DFT results

Pd4BaSi2 (P4_2/mnm, no. 136) was studied in r²SCAN (remark: metallic, and in good metals electrons carry most of the heat), where its Pugh's ratio B/G equals 2.95, its longitudinal speed of sound equals 4.47 km/s, its shear wave velocity equals 2.16 km/s, its mean sound speed equals 2.43 km/s, its ΘD equals 277 K and its theoretical minimum κL equals 0.72 W m-1 K-1.
Within r2SCAN+rVV10, HfAu3Te4 (P-43m, no. 215) is found to have a N(EF) including spin-orbit coupling of 0.43 per eV per atom.
Within r²SCAN, BaInF5 (C2/c) is found to have a me* (DOS) of 0.64 m_e, an effective density of states at the conduction band edge at room temperature of 1.3e+19 cm⁻³, an energy distance from the lowest conduction band to the next of 2.13 eV, an effective mass (holes) of 2.2 m_e, a hole density-of-states effective mass of 7.6 m_e and an effective valence band density of states (300 K) of 5.2e+20 cm⁻³.
SnLa3Sb (Cmmm, no. 65) was studied in r2SCAN+rVV10, where its per-atom electron population of the occupied Sn(5p) states equals 2.9, its centroid of the occupied Sn 5p PDOS (EF = 0) equals -1.50 eV, its per-atom electron population of the occupied Sb(5s) states equals 1.5, its centroid of the occupied Sb 5s PDOS (EF = 0) equals -9.18 eV, its per-atom electron population of the occupied Sb(5p) states equals 3.6 and its centroid of the occupied Sb 5p PDOS (EF = 0) equals -2.46 eV.
Within r²SCAN, PbTaSbO6 (P-31c) is found to have a nearest-neighbour bond length d(Sb–O) of 1.99 angstrom, a nearest-neighbour bond length d(Ta–O) of 2.00 angstrom and a nearest-neighbour bond length d(Pb–O) of 2.58 angstrom.
189Os Mössbauer spectroscopy of OsAc3Li2O9 (P-3m1, no. 164) was studied in r²SCAN, where its Os IS (vs. 189Ir source) equals -1.80 mm/s.
Within r2SCAN+rVV10, AlHgTeBr (P3m1, no. 156) is found to have a m* of holes parallel to the (001) plane of 1.2 m_e and a hole effective mass along the c axis of 1.1 m_e.
Within r²SCAN, Zr2AgN (Cmcm) is found to have a ρλ along the worst axis of 37.4 ×10⁻¹⁶ Ω m².
Be5Ni6B (Cmmm, no. 65) was studied in r²SCAN, where its Ni-3d N(EF) per eV per Ni atom equals 0.50 and its B-2p N(EF) per eV per B atom equals 0.27.
Bi3Pt2 (R-3c, no. 167) was studied in r2SCAN+rVV10, where its hyperbolic spectral bandwidth Δ(ħω) equals 0.00 eV and its interband ε2 averaged over 800–2500 nm equals 59.
Mg4In5Ga (P4/mmm) was studied in r²SCAN, where its electronic density of states at the Fermi level N(EF) equals 0.37 per eV per atom.
EuTl2Cl8 (P2/c, no. 13) was studied in r2SCAN+rVV10, where its V/N equals 27.0 Å3/atom.
Within r2SCAN+rVV10, Ac4N2Te2S (C2/m, no. 12) is found to have a Vzz at the S nucleus of -1.74 ×10²¹ V/m², a S quadrupolar asymmetry parameter ηQ of 0.47, a size of the S NMR quadrupolar coupling CQ of 2.92 MHz and a S NQR frequency ν_NQR (highest line) of 1.52 MHz.
La4NiIr (C2/m) was studied in r²SCAN, where its formation energy from the elements equals -0.42 eV atom⁻¹.
Pu2ClF6 (Immm, no. 71) was studied in r²SCAN, where its Pu magnetic moment equals 4.02 μB.
Rh7Ti4Si6 (Im-3m, no. 229) was studied in r²SCAN, where its plasma energy equals 1.91 eV, its root-mean-square Fermi velocity equals 2.44 ×10⁵ m/s and its resistivity–mean free path product (ρλ) equals 34.4 ×10⁻¹⁶ Ω m².